According to HSE06 ΔSCF on r2SCAN+rVV10 geometries, a surface Y atom (bonded to 5 O, and to O of the adsorbate; 1.0 Å below the adsorbate-free surface's top heavy atom) beside intact adsorbed MoO2Cl2 on Y2O3(111) (bixbyite, clean surface) (θ = 0.52 nm⁻²) (remark: its lab check passed, but had no case like this; partly dissociated, with a bond stretched by over 18%; at best metastable, as a reacted form is lower; less sure for a transition metal in a compound) has an Y 3d5/2 relative binding energy (substrate line set to zero) of 0.51 eV.